compound  symmetry  functional  remark  result
olivine-type Li₂ZnBr₄  -  r2SCAN meta-GGA  -  highest phonon frequency ω_max 310 1/cm; frequency of the highest longitudinal optical (LO) mode at the Γ point 310 1/cm; average phonon frequency 135 1/cm; Debye temp. (from avg. phonon frequency) 258 K; largest phonon band gap 11 1/cm; zero-point energy correction 25.0 meV atom⁻¹
rubidium aluminum antimonide (Rb₂Al₂Sb₃)  C2/m  r2SCAN+rVV10  may be too low, without LO-TO splitting  highest phonon frequency ω_max 307 1/cm
La₂AgP₂O  C2/m  r2SCAN meta-GGA  -  highest phonon frequency ω_max 450 1/cm; average phonon frequency 192 1/cm; Debye temp. (from avg. phonon frequency) 368 K; largest phonon band gap 25 1/cm; zero-point energy correction 35.7 meV atom⁻¹; cV(298 K) 0.295 J g⁻¹ K⁻¹
lithium beryllium phosphide (LiBeP)  P4/nmm  r2SCAN meta-GGA  -  highest phonon frequency ω_max 642 1/cm; frequency of the highest longitudinal optical (LO) mode at the Γ point 638 1/cm; average phonon frequency 333 1/cm; Debye temp. (from avg. phonon frequency) 639 K; largest phonon band gap 0 1/cm; zero-point energy correction 61.9 meV atom⁻¹
BaZrGe₂O₇  C2  r2SCAN meta-GGA  -  highest phonon frequency ω_max 893 1/cm; frequency of the highest longitudinal optical (LO) mode at the Γ point 872 1/cm; average phonon frequency 367 1/cm; Debye temp. (from avg. phonon frequency) 704 K; largest phonon band gap 149 1/cm; zero-point energy correction 68.3 meV atom⁻¹
orthorhombic CaHfO₃  Pnma  r2SCAN meta-GGA  -  highest phonon frequency ω_max 794 1/cm; average phonon frequency 323 1/cm; Debye temp. (from avg. phonon frequency) 619 K; largest phonon band gap 116 1/cm; zero-point energy correction 60.0 meV atom⁻¹; cV(298 K) 0.374 J g⁻¹ K⁻¹
black dioptase (CuSiO₃)  R3̄  r2SCAN meta-GGA  -  highest phonon frequency ω_max 1097 1/cm; frequency of the highest longitudinal optical (LO) mode at the Γ point 1097 1/cm; average phonon frequency 475 1/cm; Debye temp. (from avg. phonon frequency) 912 K; largest phonon band gap 61 1/cm; zero-point energy correction 88.4 meV atom⁻¹
strontium tin fluoride (SrSnF₆)  Fm3̄m  r2SCAN meta-GGA  has imaginary modes  highest phonon frequency ω_max 625 1/cm; frequency of the highest longitudinal optical (LO) mode at the Γ point 623 1/cm
ZnGaAlTeSe₃  P1  r2SCAN+rVV10  -  highest phonon frequency ω_max 378 1/cm; frequency of the highest longitudinal optical (LO) mode at the Γ point 378 1/cm; average phonon frequency 170 1/cm; Debye temp. (from avg. phonon frequency) 326 K; largest phonon band gap 72 1/cm; zero-point energy correction 31.6 meV atom⁻¹
cesium titanium bromide (CsTiBr₃)  C2/m  r2SCAN+U+rVV10  -  highest phonon frequency ω_max 254 1/cm; average phonon frequency 108 1/cm; Debye temp. (from avg. phonon frequency) 207 K; largest phonon band gap 30 1/cm; zero-point energy correction 20.0 meV atom⁻¹; cV(298 K) 0.288 J g⁻¹ K⁻¹
barium gold scandium oxide (Ba₂AuScO₄)  P4/mmm  r2SCAN meta-GGA  -  highest phonon frequency ω_max 735 1/cm; frequency of the highest longitudinal optical (LO) mode at the Γ point 681 1/cm; average phonon frequency 252 1/cm; Debye temp. (from avg. phonon frequency) 483 K; largest phonon band gap 42 1/cm; zero-point energy correction 46.9 meV atom⁻¹
barium indium gallium sulfide (Ba₂InGaS₅)  Cmc2₁  r2SCAN+rVV10  -  highest phonon frequency ω_max 393 1/cm; frequency of the highest longitudinal optical (LO) mode at the Γ point 393 1/cm; average phonon frequency 174 1/cm; Debye temp. (from avg. phonon frequency) 334 K; largest phonon band gap 28 1/cm; zero-point energy correction 32.4 meV atom⁻¹
Bi₂(SeO₄)(TeO₃)₂  C2/c  r2SCAN meta-GGA  -  highest phonon frequency ω_max 895 1/cm; frequency of the highest longitudinal optical (LO) mode at the Γ point 895 1/cm; average phonon frequency 331 1/cm; Debye temp. (from avg. phonon frequency) 635 K; largest phonon band gap 93 1/cm; zero-point energy correction 61.6 meV atom⁻¹
OsO₃F₂  P2₁/c  r2SCAN+rVV10  -  highest phonon frequency ω_max 1036 1/cm; frequency of the highest longitudinal optical (LO) mode at the Γ point 1036 1/cm; average phonon frequency 397 1/cm; Debye temp. (from avg. phonon frequency) 762 K; largest phonon band gap 331 1/cm; zero-point energy correction 73.8 meV atom⁻¹
L21 Pd₂MnSn  -  r2SCAN meta-GGA  -  highest phonon frequency ω_max 194 1/cm; average phonon frequency 122 1/cm; Debye temp. (from avg. phonon frequency) 234 K; largest phonon band gap 7 1/cm; zero-point energy correction 22.7 meV atom⁻¹; cV(298 K) 0.250 J g⁻¹ K⁻¹
manganese carbide (Mn₂₃C₆)  Fm3̄m  r2SCAN meta-GGA  -  highest phonon frequency ω_max 541 1/cm; average phonon frequency 272 1/cm; Debye temp. (from avg. phonon frequency) 522 K; largest phonon band gap 66 1/cm; zero-point energy correction 50.6 meV atom⁻¹; cV(298 K) 0.463 J g⁻¹ K⁻¹
strontium vanadium oxide (Sr₅V₃O₁₃)  P6₃/m  r2SCAN meta-GGA  -  highest phonon frequency ω_max 909 1/cm; frequency of the highest longitudinal optical (LO) mode at the Γ point 906 1/cm; average phonon frequency 340 1/cm; Debye temp. (from avg. phonon frequency) 653 K; largest phonon band gap 357 1/cm; zero-point energy correction 63.3 meV atom⁻¹
holmium nickel carbide (HoNiC₂)  Amm2  r2SCAN meta-GGA  -  highest phonon frequency ω_max 1362 1/cm; average phonon frequency 390 1/cm; Debye temp. (from avg. phonon frequency) 749 K; largest phonon band gap 642 1/cm; zero-point energy correction 72.6 meV atom⁻¹; cV(298 K) 0.302 J g⁻¹ K⁻¹
dysprosium aluminum carbide (Dy₃AlC)  Pm3̄m  r2SCAN meta-GGA  may be too low, without LO-TO splitting  highest phonon frequency ω_max 524 1/cm
calcium copper zinc arsenide (Ca₂CuZn₂As₃)  P6₃/mmc  r2SCAN meta-GGA  -  highest phonon frequency ω_max 252 1/cm; average phonon frequency 152 1/cm; Debye temp. (from avg. phonon frequency) 292 K; largest phonon band gap 0 1/cm; zero-point energy correction 28.3 meV atom⁻¹; cV(298 K) 0.380 J g⁻¹ K⁻¹
potassium calcium uranium telluride (K₃Ca₂UTe₆)  C2/m  r2SCAN+rVV10  may be too low, without LO-TO splitting  highest phonon frequency ω_max 197 1/cm
barium tin sulfide (Ba₂Sn₂S₅)  C2/m  r2SCAN+rVV10  has imaginary modes; may be too low, without LO-TO splitting  highest phonon frequency ω_max 338 1/cm
Er-Ag-Ga compound Er₃Ag₃Ga₈  Immm  r2SCAN meta-GGA  -  highest phonon frequency ω_max 253 1/cm; average phonon frequency 128 1/cm; Debye temp. (from avg. phonon frequency) 246 K; largest phonon band gap 25 1/cm; zero-point energy correction 23.8 meV atom⁻¹; cV(298 K) 0.243 J g⁻¹ K⁻¹
cesium silver fluoride (CsAgF₃)  I4/mcm  r2SCAN meta-GGA  may be too low, without LO-TO splitting  highest phonon frequency ω_max 435 1/cm